diffusion of the Al self-interstitial along the Σ5 (210)[001] symmetric tilt grain boundary in L12 Al3Sc
functional: DFT-r2SCAN
remark: not checked against measurements
segregation energy from the same defect in bulk Al3Sc (negative if bound): -2.58 eV

diffusion of the Al self-interstitial along the coincidence interface of Al3Sc(111) with Ti(0001), 1:4 surface unit cells, twist angle 0°, in-plane strain in Ti of -1.6% and -1.6%
functional: RPBE
remark: the same calculation in r2SCAN missed its lab check; an idealized interface; metastable, as the host can rebuild around the defect
segregation energy from the same defect in bulk Al3Sc (negative if bound): -0.70 eV